| Compound | System | Functional | Remark | Result |
|---|---|---|---|---|
| free-standing (010) slab of monoclinic (P21/c) Hf<sub>0.5</sub>Zr<sub>0.5</sub>O<sub>2</sub> with 6 cation layers | Hf and Zr in alternate planes, in-plane lattice relaxed, with areas as cut, bare | r2SCAN+rVV10 | not checked against measurements; the k-mesh can miss a band edge | E<sub>vac</sub> − E<sub>VBM</sub> at the surface with the higher E<sub>vac</sub> 8.31 eV; ionization energy of the surface with the lower vacuum level 8.28 eV; electron affinity of the surface with the higher vacuum level 4.16 eV; lower-vacuum-level-side electron affinity 4.13 eV; theoretical band gap (counting any surface states) 4.2 eV |
| a free-standing (100) film of 6 cation layers cut from polar orthorhombic (Pca21) ZrO2 | polar axis c, at +1.5% biaxial strain, bare | r2SCAN+rVV10 | the same calculation in HSE06 missed its lab check; it may have no barrier to the lower form; only metastable; the k-mesh can miss a band edge | IP (bulk VBM, average of both sides) 7.69 eV |
| a free-standing (111) film of 5 cation layers cut from polar orthorhombic (Pca21) HfO2 | polar axis c, with 1 × (O²⁻ added on the positive face and O²⁻ taken off on the negative face) per 45 Å² cell | one-shot HSE06 on r2SCAN+rVV10 orbitals and geometries | not checked against measurements; the k-mesh can miss a band edge | ionisation energy of the positively polarised face 7.13 eV; IE of the P⁻ face 6.28 eV; electron affinity (positive polarization face) 2.41 eV; electron affinity (EA) on the face with negative polarisation charge 1.56 eV; theoretical band gap (counting any surface states) 4.7 eV |